r²SCAN+rVV10 run on AmCs3O2Cl4 (C2/c, No. 15) finished: mean Bader charge (Cs) = 0.88 e, mean Bader charge (Am) = 2.27 e, mean Bader charge (O) = -0.91 e, mean Bader charge (Cl) = -0.77 e
DFT-r2SCAN run on Ag3NiBa6 (P21/c, No. 14) finished: mean Bader charge (Ba) = 0.98 e, mean Bader charge (Ni) = -1.56 e, mean Bader charge (Ag) = -1.43 e
r²SCAN+rVV10 run on Ba6P3Br2Cl (P-3m1, No. 164) finished: mean Bader charge (Ba) = 1.37 e, mean Bader charge (P) = -1.89 e, mean Bader charge (Br) = -0.85 e, mean Bader charge (Cl) = -0.87 e
DFT-r2SCAN run on Mn2CsP2 (I4/mmm, No. 139) finished: mean Bader charge (Cs) = 0.76 e, mean Bader charge (Mn) = 0.88 e, mean Bader charge (P) = -1.26 e
DFT-r2SCAN run on Pt3Ge (I4/mcm) finished: mean Bader charge (Pt) = -0.30 e, mean Bader charge (Ge) = 0.89 e
DFT-r2SCAN run on PtTl3K3O8 (R-3m, No. 166) finished: mean Bader charge (K) = 0.84 e, mean Bader charge (Tl) = 1.49 e, mean Bader charge (Pt) = 1.60 e, mean Bader charge (O) = -1.07 e
DFT-r2SCAN run on YLa3Ge2 (Immm, No. 71) finished: mean Bader charge (La) = 1.04 e, mean Bader charge (Y) = 1.01 e, mean Bader charge (Ge) = -2.06 e
DFT-r2SCAN run on IrRhScSi2 (I-4m2, No. 119) finished: mean Bader charge (Sc) = 1.67 e, mean Bader charge (Rh) = -1.06 e, mean Bader charge (Ir) = -1.91 e, mean Bader charge (Si) = 0.65 e
DFT-r2SCAN run on RbNa2B6O10Br (Pnma) finished: mean Bader charge (Rb) = 0.88 e, mean Bader charge (Na) = 0.90 e, mean Bader charge (B) = 2.43 e, mean Bader charge (O) = -1.64 e, mean Bader charge (Br) = -0.84 e
DFT-r2SCAN run on NbAuZnGa (Pmmm) finished: mean Bader charge (Nb) = 1.02 e, mean Bader charge (Au) = -1.06 e, mean Bader charge (Zn) = 0.13 e, mean Bader charge (Ga) = -0.09 e
r²SCAN+rVV10 run on PbErInCl6 (P-31c) finished: mean Bader charge (Pb) = 1.35 e, mean Bader charge (Er) = 2.12 e, mean Bader charge (In) = 0.85 e, mean Bader charge (Cl) = -0.72 e
DFT-r2SCAN run on La7Al (Fm-3m) finished: mean Bader charge (La) = 0.21 e, mean Bader charge (Al) = -1.47 e